1. Zn5Se4Te [Imm2]: optB88-vdW wavenumber of the lowest-lying optical phonon at the Brillouin zone centre (negative if imaginary) 38.80 cm⁻¹
2. cubic perovskite HgCsF₃ [Pm3̄m, cubic], (001) biaxial strain, ε = +2.4%: DFT-PBEsol wavenumber of the lowest-lying optical phonon at the Brillouin zone centre (negative if imaginary) 49.28 cm⁻¹, mean clamped-ion dielectric constant 3.305
3. CuAu-type BiNa: DFT-r2SCAN wavenumber of the lowest-lying optical phonon at the Brillouin zone centre (negative if imaginary) 102.4 cm⁻¹
4. CsCl-type AgLi [Pm3̄m, cubic], [110] axis strained uniaxially by +2%: vdW-DF-C09 wavenumber of the lowest-lying optical phonon at the Brillouin zone centre (negative if imaginary) 343.0 cm⁻¹
5. ordered Sc₀.₇₅Al₀.₂₅N [I4/mmm, tetragonal], (001) in-plane biaxial strain of +1%, no out-of-plane cell relaxation: PET-MAD-S 1.6 (machine-learned potential) wavenumber of the lowest-lying optical phonon at the Brillouin zone centre (negative if imaginary) -107.7 cm⁻¹
6. ordered Mg₀.₅Zn₀.₅O [R3m, rhombohedral]: DFT-PBEsol wavenumber of the lowest-lying optical phonon at the Brillouin zone centre (negative if imaginary) 117.1 cm⁻¹, mean clamped-ion dielectric constant 3.865, mean long-wavelength refractive index 1.966
7. NbZn [P4/mmm]: DFT-PBEsol wavenumber of the lowest-lying optical phonon at the Brillouin zone centre (negative if imaginary) 180.7 cm⁻¹
8. ZnCa₃F₈ [Cmmm, orthorhombic]: DFT-PBE wavenumber of the lowest-lying optical phonon at the Brillouin zone centre (negative if imaginary) -64.14 cm⁻¹
9. corundum-type In₂S₃: BLYP wavenumber of the lowest-lying optical phonon at the Brillouin zone centre (negative if imaginary) 48.64 cm⁻¹
10. Al₂Sc₂YN₅ [R3m, rhombohedral]: DFT-PBE wavenumber of the lowest-lying optical phonon at the Brillouin zone centre (negative if imaginary) 99.26 cm⁻¹
11. ZnCdSi₂O₆ [R3, rhombohedral]: DFT-PBEsol wavenumber of the lowest-lying optical phonon at the Brillouin zone centre (negative if imaginary) 104.2 cm⁻¹, mean clamped-ion dielectric constant 3.986, mean long-wavelength refractive index 1.996, n_e − n_o 0.085
12. TiSiC2 [P63mc]: DFT-PBE wavenumber of the lowest-lying optical phonon at the Brillouin zone centre (negative if imaginary) 101.8 cm⁻¹
13. Hg₃SeTe₂ [P3̄m1, trigonal]: PET-OMAD-S (machine-learned potential) wavenumber of the lowest-lying optical phonon at the Brillouin zone centre (negative if imaginary) -48.15 cm⁻¹
14. ReW₃S₆Se₂ [P3m1, trigonal]: GFN1-xTB (tight binding) (remark: doubtful: it relaxed to a cell whose proportions differ from the given one's by over 8%) wavenumber of the lowest-lying optical phonon at the Brillouin zone centre (negative if imaginary) 13.63 cm⁻¹
15. ordered Sc₀.₅In₀.₅N [R3̄m, rhombohedral], under an applied pressure of 2 GPa: DFT-PBE wavenumber of the lowest-lying optical phonon at the Brillouin zone centre (negative if imaginary) 128.1 cm⁻¹
16. ZnCd₂CaO₄ [P3m1, trigonal]: SevenNet-l3i5 (machine-learned potential) wavenumber of the lowest-lying optical phonon at the Brillouin zone centre (negative if imaginary) 42.11 cm⁻¹
17. TiTaNb2N4 [P3m1]: PET-MAD-S 1.6 (machine-learned potential) wavenumber of the lowest-lying optical phonon at the Brillouin zone centre (negative if imaginary) 111.4 cm⁻¹
18. Al₃Ga₃N₄As₂ [Pmm2, orthorhombic]: PET-OMat-S (machine-learned potential) wavenumber of the lowest-lying optical phonon at the Brillouin zone centre (negative if imaginary) 67.63 cm⁻¹
19. GaB₂N₂P [P3m1, trigonal]: MACE-MPA-0 (machine-learned potential) wavenumber of the lowest-lying optical phonon at the Brillouin zone centre (negative if imaginary) 139.4 cm⁻¹
20. In₃Ni [P6₃/mmc, hexagonal]: PET-OMat-S (machine-learned potential) (remark: doubtful: it relaxed to a cell whose proportions differ from the given one's by over 8%) wavenumber of the lowest-lying optical phonon at the Brillouin zone centre (negative if imaginary) 33.36 cm⁻¹
21. Al2NP [P3m1]: PET-OMat-S (machine-learned potential) wavenumber of the lowest-lying optical phonon at the Brillouin zone centre (negative if imaginary) 149.1 cm⁻¹
22. breithauptite (NiSb) [P63/mmc], -1% uniaxial strain along [0001]: DFT-PBEsol wavenumber of the lowest-lying optical phonon at the Brillouin zone centre (negative if imaginary) 132.6 cm⁻¹
23. CeRu2Si2 [I4/mmm], -1.5% biaxial strain in the (001) plane, other dimensions held: DFT-r2SCAN wavenumber of the lowest-lying optical phonon at the Brillouin zone centre (negative if imaginary) 124.2 cm⁻¹
24. VCuRbN₂ [P4̄m2, tetragonal]: PET-OMat-S (machine-learned potential) wavenumber of the lowest-lying optical phonon at the Brillouin zone centre (negative if imaginary) 58.14 cm⁻¹
25. ZrTi₂S₆ [P3̄m1, trigonal]: MACE-MPA-0+D3(BJ) (machine-learned potential) wavenumber of the lowest-lying optical phonon at the Brillouin zone centre (negative if imaginary) 22.43 cm⁻¹
26. zinc-blende AlP [F-43m], +1.6% uniaxial strain along [110]: DFT-r2SCAN wavenumber of the lowest-lying optical phonon at the Brillouin zone centre (negative if imaginary) 432.5 cm⁻¹, mean clamped-ion dielectric constant 7.340, mean long-wavelength refractive index 2.709; vs observed: unstrained AlP (F-43m): refractive index = 2.95 (at the band-gap energy); unstrained AlP (sphalerite, F-43m): electronic permittivity = 7.5 (derived from refractive index measurements)
27. WMg [Cmmm, orthorhombic], (001) biaxial strain, ε = +1.5%: DFT-PBEsol wavenumber of the lowest-lying optical phonon at the Brillouin zone centre (negative if imaginary) 108.3 cm⁻¹
28. Ti₂HfBa₃O₉ [P4mm, tetragonal]: MACE-MPA-0 (machine-learned potential) wavenumber of the lowest-lying optical phonon at the Brillouin zone centre (negative if imaginary) -268.6 cm⁻¹
29. Al₂Ga [P3̄m1, trigonal], (0001) in-plane biaxial strain of +2.4%, no out-of-plane cell relaxation: DFT (LDA) wavenumber of the lowest-lying optical phonon at the Brillouin zone centre (negative if imaginary) 53.25 cm⁻¹
30. NdS [Fm-3m], -2.4% uniaxial strain along [001]: CHGNet 0.3.0 (machine-learned potential) wavenumber of the lowest-lying optical phonon at the Brillouin zone centre (negative if imaginary) 186.9 cm⁻¹
31. α-Zr, uniaxial [112̄0] strain of +2%, laterally clamped: PET-OMat-S (machine-learned potential) wavenumber of the lowest-lying optical phonon at the Brillouin zone centre (negative if imaginary) 60.17 cm⁻¹
32. AlYSc₂N₄ [Cm, monoclinic]: DFT-PBE wavenumber of the lowest-lying optical phonon at the Brillouin zone centre (negative if imaginary) 166.9 cm⁻¹